crystal & case & theory & remark & atoms-in-molecules (AIM) charge on N in the ground state [e] & q$_{Bader}$(N) with the core hole (hole charge included) [e] & screening electrons gained by the adsorbate with the core hole (Bader count, which overstates charge transfer) & initial-state N 1s CLS range over like atoms (max − min) [eV] \\
\hline
β-Si$_3$N$_4$(0001) (6.0 NH$_2$/nm², 6.0 NH/nm²) & N atom (in C9H24HfN3; bonded to 2 C and Hf; accepting an H bond from N; one of 3 alike) of the adsorbed product of the step N-H* + Hf(NEtMe)4 → N-Hf(NEtMe)3* + HNEtMe, areal coverage of 0.67 per square nanometer & r2SCAN on r2SCAN+rVV10 geometries & the product may have lower forms & -1.30 & -1.20 & 0.16 & 0.29 \\
α-cristobalite SiO2(101) with 4.9 single silanols per nm² & N atom (in C7H15N2, which has no bond to the surface; bonded to H and 2 C; donating an H bond to O; one of 2 alike) of reacted N,N'-dimethyl-2,4-pentanediimine (enamine) (turned into C7H15N2 (with H from the slab, with no bond to the surface)), coverage 0.61 per nm² & r2SCAN on r2SCAN+rVV10 geometries & other products may be lower & -1.35 & -1.26 & 0.09 & 0.31 \\